At the optB86b-vdW level, a neutral tantalum vacancy defect in PdTa2 (Fmmm, no. 69) (in the tantalum-rich limit, using a cell of 27 atoms) (remark: doubtful: it includes the strain energy of another functional's geometry) shows a ΔE_f of 2.87 eV.
At the HSE12s level, a neutral hafnium-on-titanium antisite defect (next to 4 C and 2 N) in HfTiCN (Pmm2, no. 25) (simulation box of 32 atoms) shows a D(E) averaged from about 0.4 eV below to about 0.4 eV above E_F of 0.215 states/eV per atom.
According to DFT (r2SCAN), the neutral gallium self-interstitial in ordered Ga0.5Al0.5As0.25Sb0.75 (C2, no. 5) (simulation box of 32 atoms) has a maximum displacement of a host atom from its unrelaxed position of 0.190 angstrom.
At the DFT (r2SCAN) level, Ag2AuPt(010) (C2/m, no. 12) (t_film = 8.5 Å) shows an E_surf of 1.29 J/m².